Calculated properties

| Compound | Functional | Remark | Result |
|---|---|---|---|
| Nb3Ga2–diamond(001) interface | r²SCAN with HSE06 band edges | this method failed its lab check | n-SBH 3.94 eV; p-SBH 1.36 eV |
| AgMg(110) on top of LiCl(001) | r²SCAN+rVV10 with HSE06 band edges | - | n-SBH 3.33 eV |
| ZrNi2Si2–ZnO(10-10) interface | r²SCAN with HSE06 band edges | this method failed its lab check | n-SBH -0.11 eV; p-SBH 2.61 eV |
| Pm-3m HoTl(100) on I-4 Cu2ZnGeTe4(001) | r²SCAN+rVV10 with HSE06 band edges | this method failed a lab check: a barrier's change between two metals on one substrate; 4f levels left out | n-SBH -0.06 eV; p-SBH 0.45 eV |
| cubic HfC(100) on a cubic BeS(100) substrate | r²SCAN+rVV10 with HSE06 band edges | this method failed a lab check: a barrier's change between two metals on one substrate | n-SBH 2.75 eV; p-SBH 1.33 eV |
| tetragonal Mo5Si3(110) on a cubic CdS(110) substrate | r²SCAN+rVV10 with HSE06 band edges | this method failed a lab check: a barrier's change between two metals on one substrate | n-SBH 0.21 eV; p-SBH 1.90 eV |
| TaPd3–β-Ga2O3(001) interface | r²SCAN with HSE06 band edges | this method failed its lab check | n-SBH 0.49 eV; p-SBH 3.69 eV |
| NbIr3–SiGe(110) interface | r²SCAN with HSE06 band edges | this method failed its lab check | n-SBH 0.79 eV; p-SBH 0.24 eV |